compound  symmetry  system  theory  remark  ionisation energy [eV]
KNaCdSnS4(100) surface  #82  d_slab = 17.4 Å  r2SCAN  -  6.33
BaSrTe2(10-10) surface  #166  d_slab = 8.3 Å  PBEsol  -  3.92
Ta2S3(110) surface  #11  d_slab = 8.6 Å  HSE06  doubtful: this k-mesh is coarse for a metal  3.44
LiYS2  I41/amd  (110) surface, 9.5 Å film  HSE06  -  5.36